{"formula": "ordered Hf1.5Ti0.5CSe", "sg": "P3m1", "xc": "r²SCAN", "wavelength of the dip in reflectivity [nm]": 400, "reflectance at the local minimum of the reflection spectrum [%]": 30}
{"formula": "Ca2 Mg3 Ni2", "sg": "C2/m", "xc": "r²SCAN", "wavelength of the dip in reflectivity [nm]": 560, "reflectance at the local minimum of the reflection spectrum [%]": 60}
{"formula": "Bi2 In1 Zr1", "sg": "P4/mmm", "xc": "r2SCAN+rVV10", "wavelength of the dip in reflectivity [nm]": 410, "reflectance at the local minimum of the reflection spectrum [%]": 48}
{"formula": "Si2 Sn1 Y2", "sg": "P4/mbm", "xc": "r²SCAN", "wavelength of the dip in reflectivity [nm]": 460, "reflectance at the local minimum of the reflection spectrum [%]": 49}
{"formula": "ScCuAuAl", "sg": "F-43m", "xc": "r²SCAN", "wavelength of the dip in reflectivity [nm]": 410, "reflectance at the local minimum of the reflection spectrum [%]": 39}
{"formula": "Al2 Ba1 Mg1 Zn1", "sg": "Imm2", "xc": "r²SCAN", "wavelength of the dip in reflectivity [nm]": 470, "reflectance at the local minimum of the reflection spectrum [%]": 53}
{"formula": "CaYNiO4", "sg": "I4mm", "xc": "r2SCAN+U", "wavelength of the dip in reflectivity [nm]": 530, "reflectance at the local minimum of the reflection spectrum [%]": 8}
{"formula": "ordered Sr0.5Ca0.5ZnIn", "sg": "P-3m1", "xc": "r²SCAN", "wavelength of the dip in reflectivity [nm]": 440, "reflectance at the local minimum of the reflection spectrum [%]": 44}
{"formula": "Ca1 Cu3 Sn2", "sg": "C2/m", "xc": "r²SCAN", "wavelength of the dip in reflectivity [nm]": 560, "reflectance at the local minimum of the reflection spectrum [%]": 44}
{"formula": "FeCoIrAl", "sg": "F-43m", "xc": "r²SCAN", "wavelength of the dip in reflectivity [nm]": 420, "reflectance at the local minimum of the reflection spectrum [%]": 49}
{"formula": "As3 P1 Se4 Y8", "sg": "R-3m", "xc": "r²SCAN", "wavelength of the dip in reflectivity [nm]": 670, "reflectance at the local minimum of the reflection spectrum [%]": 6}
{"formula": "Al4 Co1 Sc1", "sg": "Pmma", "xc": "r²SCAN", "wavelength of the dip in reflectivity [nm]": 470, "reflectance at the local minimum of the reflection spectrum [%]": 51}
{"formula": "BaAg2InSn", "sg": "Imm2", "xc": "r²SCAN", "wavelength of the dip in reflectivity [nm]": 670, "reflectance at the local minimum of the reflection spectrum [%]": 47}
{"formula": "Ba1 Ga4 Pd2 Rh1", "sg": "R-3m", "xc": "r²SCAN", "wavelength of the dip in reflectivity [nm]": 440, "reflectance at the local minimum of the reflection spectrum [%]": 32}
{"formula": "ordered TiPdAuIn0.5Al0.5", "sg": "P-4m2", "xc": "r²SCAN", "wavelength of the dip in reflectivity [nm]": 600, "reflectance at the local minimum of the reflection spectrum [%]": 41}
{"formula": "TiNb2Se6", "sg": "C2/m", "xc": "r2SCAN+rVV10", "wavelength of the dip in reflectivity [nm]": 480, "reflectance at the local minimum of the reflection spectrum [%]": 22}